Crystal & Symmetry & Theory & Mean distance from Ta to its 9 nearest neighbours [Å] \\
\hline
ordered TaAs$_{1.5}$P$_{0.5}$ & C2/m & PBE & 2.721 \\